formula  space group  system  measured  method  bulk modulus [GPa]
delafossite CoPdO2  -  -  bulk modulus 224 GPa (delafossite, 3rd-order Birch-Murnaghan fit, high-pressure XRD)  PET-OMAD-S (machine-learned potential)  224
chalcopyrite CuBSe2  I-42d  -  -  PET-OMAD-S (machine-learned potential)  96
ZnCo3  P-6m2  -  -  MACE-MPA-0 (machine-learned potential)  165
AlGaIn2Sb4  Amm2  -  -  DFT-PBEsol  47
Zn6MgTe7  R3m  -  -  DFT-PBEsol  48
IrRbKCsH6  F-43m  -  -  DFT-PBEsol  26
Ga2Fe  Pmmm  -  -  PET-OMat-S (machine-learned potential)  113
HgCaF4  P4/mmm  1/1 superlattice  -  DFT-PBEsol  94
La2I5Br  Amm2  -  -  SevenNet-l3i5+D3(BJ) (machine-learned potential)  19
GaAlCu2Te4  I-4  -  -  DFT-PBEsol  57
ZnCdMg2Se4  I-42m  -  -  PET-OMAD-S+D3(BJ) (machine-learned potential)  54
Co4MoTa  F-43m  -  -  SevenNet-l3i5 (machine-learned potential)  226
Sr4P2ClBr  P2/m  -  -  GAM  30
Mo3Nb6Zr2Hf  Cmmm  -  -  MACE-MPA-0 (machine-learned potential)  165
AsSCl  P3m1  -  -  rev-vdW-DF2  31
Ir5ZnAl4  P4/mmm  -  -  DFT-PBEsol  245
W2TiTa  Fm-3m  -  -  PET-OMAD-S (machine-learned potential)  206
AlSr2AsO6  Fm-3m  -  -  DFT-HSE06  188
Nb6C3N2  C2/m  -  -  PET-OMAD-S (machine-learned potential)  249
Rh4Nb4SbAs3  P-43m  -  -  DFT-PBEsol  180
Bi2SO6  Ccce  -  -  MACE-MPA-0 (machine-learned potential)  131
GaAl4BP6  Cm  -  -  GFN1-xTB (tight binding)  79
In2Ga2AsSb3  Pmm2  -  -  DFT-PBEsol  50
NbTa2MoC4  P4/mmm  -  -  SevenNet-l3i5 (machine-learned potential)  318